Q: What does BEEF-vdW give for Lu substituting for Pb in β-PbO2 (P42/mnm) (12.5% Lu) (remark: doubtful)?
A: The net spin moment of the cell is 0.260 μB and the largest spin moment on one atom is 0.044 μB.

Q: What does DFT (LDA) give for Zn on the Sb site (Zn_Sb) in a sheet of SbBO₃ (substituted fraction x = 1/6) (remark: doubtful)?
A: The net spin moment of the cell is 0.152 μB and the largest spin moment on one atom is 0.027 μB.